{"compound": "Ta2Zr2C3", "space_group": "R-3m", "method": "r²SCAN", "shear modulus [GPa]": 170, "Young's modulus E [GPa]": 413}
{"compound": "AgHg2BSe4", "space_group": "Pmn21", "method": "r2SCAN+rVV10", "shear modulus [GPa]": 17, "Young's modulus E [GPa]": 47}
{"compound": "Mn3Ca2O8", "space_group": "C2/m", "method": "r2SCAN+U", "shear modulus [GPa]": 65, "Young's modulus E [GPa]": 169}
{"compound": "Pd8Fe3", "space_group": "C2/m", "method": "r²SCAN", "shear modulus [GPa]": 60, "Young's modulus E [GPa]": 163}
{"compound": "SnBaNa", "space_group": "Imm2", "method": "r2SCAN+rVV10", "shear modulus [GPa]": 15, "Young's modulus E [GPa]": 37}
{"compound": "SrCs2F4", "space_group": "I4/mmm", "method": "r²SCAN", "shear modulus [GPa]": 14, "Young's modulus E [GPa]": 37}
{"compound": "SnZnLi2Te4", "space_group": "I-42m", "method": "r2SCAN+rVV10", "shear modulus [GPa]": 13, "Young's modulus E [GPa]": 34}
{"compound": "HfIn12Zn11Ag12Se36", "space_group": "P1", "method": "r2SCAN+rVV10", "shear modulus [GPa]": 15, "Young's modulus E [GPa]": 42}